Crystal & System & Method & Lattice heat conductivity [W m⁻¹ K⁻¹] & κ$_L$ (isotopically pure) [W m⁻¹ K⁻¹] & Lattice contribution to the thermal conductivity with 100 nm grains [W m⁻¹ K⁻¹] & Lattice thermal diffusivity [mm²/s] & Isochoric volumetric heat capacity [MJ/(m³ K)] & Mode-heat-capacity-weighted average anharmonic linewidth as a percentage of frequency & measured \\
\hline
chalcopyrite copper indium diselenide & at T = 300 K & DFT (r2SCAN) & 7.7 & 7.7 & 2.8 & 4.7 & 1.62 & 3.2 & thermal conductivity 3.7 W/(m K) (298 K) \\